{"compound": "Na2CuO2", "space_group": "Immm", "system": "(010) surface plane, 9.1 Å film", "method": "DFT (PBEsol)", "computed energy band gap [eV]": 0.00}
{"compound": "CdI2-type SnSe2", "method": "GLLB-SC", "computed energy band gap [eV]": 0.86, "measured": "band gap = 0.97 eV (trigonal)"}
{"compound": "InAlAs2", "space_group": "P3m1", "system": "(11-20) surface, 6.2 Å film", "method": "HSEsol", "computed energy band gap [eV]": 1.54}
{"compound": "CdZnSb3I", "space_group": "Cc", "system": "(010) surface plane, 10.0 Å film", "method": "DFT (PBE)", "computed energy band gap [eV]": 0.36}
{"compound": "LaAlO3", "space_group": "I4/mcm", "system": "(100) surface plane, 8.1 Å film", "method": "PBE+D3(BJ)", "computed energy band gap [eV]": 3.67, "measured": "bulk LaAlO3 (perovskite, R-3c): band gap = 5.6 eV"}
{"compound": "As2Sb2SeTe5", "space_group": "Pm", "system": "2D form, 2 layers", "method": "HSE06 hybrid DFT", "computed energy band gap [eV]": 0.62}
{"compound": "Ta3CN2", "space_group": "Cm", "system": "(010) surface plane, 7.4 Å film", "method": "DFT (PBEsol)", "computed energy band gap [eV]": 0.00}
{"compound": "NbSeBr", "space_group": "F-43m", "system": "(001) surface, 5.2 Å film", "method": "DFT (PBE)", "computed energy band gap [eV]": 0.00}